Compound; Space group; System; Functional; Result
hexagonal VCrIr3Mn3; No. 187; -; LDA; density of states within about 0.2 eV of the Fermi level 1.301 states/eV per atom
orthorhombic TiRh2; No. 65; biaxially strained by +1% in the (001) plane, cell otherwise fixed; GGA-PBEsol; "density of states within about 0.2 eV of the Fermi level 0.706 states/eV per atom; energy relative to the unstrained cell 4.580 meV/atom; mean in-plane stress, positive in tension 5.030 GPa"
SiGe; P-3m1; +1.5% biaxial strain in the (0001) plane; Tersoff (force field); volume 21.8 Å³/atom
TaCrSiC3; P3m1; -; PBEsol+DMFT; "largest lasting moment of a d shell in the paramagnet 1.682 μB; largest instantaneous moment of a d shell 2.396 μB"
cubic IrAsTe; No. 198; -; HSE; volume 19.6 Å³/atom
cubic GaSbO4; No. 216; -; r²SCAN; static dielectric constant 5.5
hexagonal SrNi2Ga3; No. 191; -; HSE; theoretical band gap 0.00 eV
Au2Pd2In; C2/m; -; r²SCAN; resistivity at 300 K 4.9 μΩ cm